Computed values

tetragonal Al$_5$Cu$_4$Fe (P4/mmm), Ru atom occupying a Fe lattice site, 1 in 4 by r²SCAN → density of states within about 0.4 eV of the Fermi level 0.241 states/eV per atom
monoclinic ZnN$_2$H$_4$Se (P2$_1$), neutral antisite N on the Se sublattice, 32-atom cell by PBEsol → net spin moment of the cell 1 μB, largest spin moment on one atom 0.581 μB
monoclinic TaBa$_2$LaO$_6$(010) slab (C2/m), 6.1 Å film by PBEsol → surface energy 1.0 J/m2
tetragonal Cd$_2$SSe (P-4m2), Mn atom occupying a Cd lattice site, 25% Mn by LAK → net spin moment of the cell 5 μB, largest spin moment on one atom 4.356 μB
spinel In$_2$CdO$_4$ (Fd-3m), neutral O vacancy, 28-atom cell, from the pure elements by SevenNet-0 (machine-learned potential) → formation energy 3.7 eV
rock-salt PbSe (Fm-3m), (001) surface, 12.4 Å film by HSE06@PBE → ionization potential 4.8 eV
IrCu5Al4 (C2/m), (010) surface, 4.0 Å film by r²SCAN (remark: doubtful: it includes the strain energy of another functional's geometry) → surface energy 1.5 J/m2
monoclinic Al$_5$NiCo(010) slab (Cm), 4.2 Å film by r²SCAN → density of states within about 0.2 eV of the Fermi level 0.679 states/eV per atom
breithauptite (NiSb) (P63/mmc), Ge substituting for Sb, 1 in 16 by r²SCAN → substitution energy 0.2 eV
orthorhombic TiHfO$_4$ (P2$_1$2$_1$2) by PBEsol → calculated widest gap near the Fermi level 2.719 eV, calculated gap between filled and empty levels 2.719 eV [measured: TiHfO4 (orthorhombic, Pbcn): optical gap = 3.42 eV (film, annealed, indirect allowed transition, XPS Hf:Ti 0.38:0.62, optical absorption)]
rhombohedral InAl$_2$ScO$_6$ (R3), neutral Al vacancy (site 1 of 2), 40-atom cell by LDA → net spin moment of the cell 3 μB, largest spin moment on one atom 0.534 μB
alpha-Al$_2$O$_3$(0001) slab, 8.8 Å film by PBE → ionization potential 6.5 eV